clean Ru(0001) surface, MoO2Cl2 adsorbed on a full inhibitor layer of acetic acid (bound by AcOH → C2H3O2* + ½ H2; 7.6 per nm²), 1.57 nm² cell by rev-vdW-DF2//r2SCAN+rVV10 (remark: not checked against measurements; the adsorbed precursor is ionized, so this holds only at about one per cell) → non-dissociative adsorption energy (negative if bound) -0.64 eV
methylated a-SiO2 representing SiOCH, with surface densities of 2.8 nm⁻² for Si-CH3 and 1.4 nm⁻² for OH, bis(cyclopentadienyl)cobalt adsorbed on a full inhibitor layer of (dimethylamino)trimethylsilane (bound by SiMe3(NMe2) + H* → SiC3H9* + C2H7N; 0.7 per nm²), 1.45 nm² cell by optB88-vdW//r2SCAN+rVV10 (remark: not checked against measurements; one patch of a glass that a learned potential made; the slab may have a lower form) → non-dissociative adsorption energy (negative if bound) -0.78 eV
clean Cu(111) surface, Mo(CO)6 adsorbed, 0.88 nm² cell by RPBE//r2SCAN+rVV10 (remark: not checked against measurements) → non-dissociative adsorption energy (negative if bound) 1.85 eV
a-Si3N4 with 4.3 NH2/nm² and 4.3 NH/nm², (3-aminopropyl)triethoxysilane adsorbed, 1.16 nm² cell by HSE06-D3(BJ)//r2SCAN+rVV10 (remark: not checked against measurements; crowded by its periodic images; one patch of a glass that a learned potential made; the slab has a lower form) → non-dissociative adsorption energy (negative if bound) -1.45 eV
bare TiN(100), bis(ethylbenzene)molybdenum adsorbed on a full inhibitor layer of butanethiol (bound by BuSH → C4H9S* + ½ H2; 5.6 per nm²), 1.78 nm² cell by rev-vdW-DF2//r2SCAN+rVV10 (remark: not checked against measurements; a structure isn't fully relaxed; its electronic state is in doubt; the reference layer relaxed to a lower form) → non-dissociative adsorption energy (negative if bound) -0.55 eV
amorphous Al2O3 surface bearing 7.2 OH groups per nm², MoO2Cl2 adsorbed on a full inhibitor layer of 1,3-diisopropylimidazol-2-ylidene (bound by IiPr → IiPr*; 0.9 per nm²), 1.11 nm² cell by optB88-vdW//r2SCAN+rVV10 (remark: not checked against measurements; one patch of a glass that a learned potential made; the slab has a lower form) → non-dissociative adsorption energy (negative if bound) -1.82 eV
hydroxylated m-ZrO2(-111), bridging OH coverage 4.5 nm⁻², HfCl4 adsorbed on a full inhibitor layer of trimethoxy(propyl)silane (bound by Si(nPr)(OMe)3 + H* → SiC5H13O2* + CH4O; 2.3 per nm²), 1.33 nm² cell by HSE06-D3(BJ)//r2SCAN+rVV10 (remark: not checked against measurements; includes a rearrangement of the surface) → non-dissociative adsorption energy (negative if bound) -0.56 eV
clean W(110) surface, trimethoxy(propyl)silane adsorbed, 1.13 nm² cell by optB88-vdW//r2SCAN+rVV10 (remark: not checked against measurements; the adsorbed molecule has a nearly broken bond) → non-dissociative adsorption energy (negative if bound) -2.00 eV
amorphous TiO2 surface bearing 4.1 OH groups per nm², TiCl4 adsorbed on a full inhibitor layer of bis(dimethylamino)dimethylsilane (bound by SiMe2(NMe2)2 + H* → SiC4H12N* + C2H7N; 2.0 per nm²), less one molecule per cell,, 1.46 nm² cell by rev-vdW-DF2//r2SCAN+rVV10 (remark: not checked against measurements; one patch of a glass that a learned potential made) → non-dissociative adsorption energy (negative if bound) -0.84 eV
amorphous HfO2 surface bearing 6.7 OH groups per nm², tetrakis(dimethylamido)hafnium adsorbed on a full inhibitor layer of chlorotrimethylsilane (bound by SiMe3Cl + H* → SiC3H9* + HCl; 2.5 per nm²), less one molecule per cell,, 1.19 nm² cell by r2SCAN+rVV10 (remark: not checked against measurements; one patch of a glass that a learned potential made) → non-dissociative adsorption energy (negative if bound) -1.07 eV
amorphous Ta2O5 surface bearing 4.7 OH groups per nm², HfCl4 adsorbed on a full inhibitor layer of acetic acid (bound by AcOH + OH* → C2H3O2* + H2O; 3.9 per nm²), 1.27 nm² cell by r2SCAN+rVV10 (remark: not checked against measurements; one patch of a glass that a learned potential made; the slab has a lower form) → non-dissociative adsorption energy (negative if bound) -1.78 eV
clean Mo(110) surface, Mo(CO)6 adsorbed on a full inhibitor layer of ethanethiol (bound by EtSH → C2H5S* + ½ H2; 5.9 per nm²), 1.54 nm² cell by r2SCAN+rVV10 (remark: not checked against measurements) → non-dissociative adsorption energy (negative if bound) -0.46 eV